DFT results

Compound, Space group, Functional, Vibrational free energy (50 K) [meV/atom], Vibrational free energy (100 K) [meV/atom], Vibrational free energy (200 K) [meV/atom], Vibrational free energy (298 K) [meV/atom], Vibrational free energy (600 K) [meV/atom], Vibrational free energy (1000 K) [meV/atom]
Al(SeO4)F, "C2/c, no. 15", r2SCAN, 82, 81, 74, 61, -14, -165
C2H8Li2N8O8, "C2/c, no. 15", r2SCAN+rVV10, 169, 168, 162, 151, 93, -27
δ-hafnium nitride, -, r2SCAN, 58, 56, 44, 24, -75, -262
LaPtAlO6, "P312, no. 149", r2SCAN, 67, 65, 56, 39, -48, -220
Rb2Th2S5, "Cmce, no. 64", r2SCAN+rVV10, 29, 24, 2, -31, -175, -425
AgIn3As2S2, "P-4m2, no. 115", r2SCAN+rVV10, 28, 22, -2, -37, -186, -443
Mg14MnVO16, "P4/mmm, no. 123", r2SCAN+U, 72, 71, 67, 56, -14, -162
SrBiCuOSe2, P21/m, r2SCAN, 28, 22, -3, -38, -189, -449